Calculated properties

- monoclinic VSn₂S₄Se₂ (space group Cm), antiferromagnetic order between adjacent (001) planes: rVV10 calculated density 4.487 g/cm3, mean NN distance 2.518 Å
- MgHg2STe2 (space group Cm), at 0.5 GPa: GGA-PBEsol (remark: doubtful: the gap is so narrow that the bands may be crossed or inverted) calculated band gap 0.07 eV
- Co2CuIn (space group P4/mmm): DFT-LDA magnetization M 0.68 μB per atom
- rhombohedral LaZrN₂ (space group R-3m), (0001) biaxial strain, ε∥ = +2.25%, ε⊥ = 0: SG4 DOS near EF (about ±0.2 eV) 0.271 states/eV per atom, average electron speed at the Fermi level 7.383 10⁵ m/s, strain energy per atom 17.43 meV atom⁻¹, average of the two in-plane principal stresses (tension taken as positive) 8.590 GPa
- tetragonal AlGaTe₂ (space group P4/nmm): DFT-LDA calculated band gap 0.00 eV
- rhombohedral CdInAsS (space group R3m): GGA-PBEsol (remark: doubtful: the gap is so narrow that the bands may be crossed or inverted) calculated band gap 0.03 eV
- cubic ThRhAs (space group F-43m), in the unit cell of ThRhSb: r2SCAN+SOC (remark: doubtful: the gap is so narrow that the bands may be inverted) effective mass of electrons 0.06 m₀
- triclinic InSeCl₇ (space group P1), under 1 GPa: HSE06+D3 first-shell In bond distance (max.) 2.390 Å, volume change -8.979 %
- hexagonal LuHI₂ (space group P6₃/mmc): vdW-DF average volume per atom 28.0 A^3/atom
- rhombohedral KHfS₂ (space group R-3m): DFT-LDA ΔHf -1.79 eV atom⁻¹
- monoclinic AuNiS₂ (space group C2/c): r2SCAN meta-GGA ΔHf -0.29 eV atom⁻¹
- tetragonal SnSiAs₂ (space group I-42d): LAK (remark: doubtful: it relaxed to a cell whose proportions differ from the given one's by over 8%) ΔHf 0.18 eV atom⁻¹
- cubic Ba₂WTiO₆ (space group Fm-3m): GGA-PBEsol θD from elastic constants 517.1 K
- triclinic C₉H₁₁NO₃ (space group P1): PET-MAD-S 1.6+D3(BJ) (machine-learned potential) (remark: without LO-TO splitting) highest optical phonon frequency at Γ 3407 cm-1
- tetragonal PtPdAgGa (space group P4mm): PET-OMAD-S (machine-learned potential) lowest Γ-point phonon frequency excluding acoustic modes (imaginary reported as negative) 84.17 cm-1
- tetragonal Sn₂SSe (space group P4/mmm): r2SCAN meta-GGA calculated density 5.579 g/cm3, mean NN distance 2.960 Å, unit-cell edge length a 4.185 Å, cell parameter along the c axis 5.921 Å, average distance from the Sn site to its 6 nearest neighbors 2.960 Å
- monoclinic Ba₂Mo₃O₈ (space group C2/m): GGA-PBEsol DOS near EF (about ±0.4 eV) 0.450 states/eV per atom, spin polarisation near the Fermi level 48.27 %, maximum site-projected spin moment 1.901 μB
- cubic MnZnGa₄O₈ (space group F-43m), biaxial ε∥ = +1%, (111) plane: r2SCAN meta-GGA magnetization M 0.36 μB per atom
- monoclinic Zr₄Cd (space group C2/m): SOGGA average volume per atom 21.7 A^3/atom
- tetragonal VCr₂Mn₃ (space group P4/mmm): MACE-MPA-0 (machine-learned potential) average volume per atom 11.8 A^3/atom
- tetragonal ZrNi₂In₅ (space group I4/mmm): AM05 (remark: doubtful: it includes the strain energy of another functional's geometry) ΔHf -0.23 eV atom⁻¹
- hexagonal La₃RhCd₃Sn₂ (space group P-62m): PET-MAD-S 1.6 (machine-learned potential) stiffness matrix element C44 35.87 GPa, Poisson's ratio (Voigt–Reuss–Hill average) 0.292, longitudinal wave velocity of the polycrystalline aggregate 3.491 km/s, polycrystalline shear wave velocity 1.893 km/s, θD from elastic constants 211.2 K
- SrRuTeO6 (space group P312), -2.25% biaxial strain in the (0001) plane: GGA-PBEsol maximum site-projected spin moment 1.218 μB, strain energy per atom 12.32 meV atom⁻¹, average of the two in-plane principal stresses (tension taken as positive) -6.282 GPa
- orthorhombic MoPt₂ (space group Immm), biaxial ε∥ = +1%, (010) plane: PBEsol+DMFT long-time d-shell moment in the paramagnet (maximum over sites) 0.144 μB, instantaneous d-shell moment (maximum over sites) 1.793 μB, m*/m_band 1.083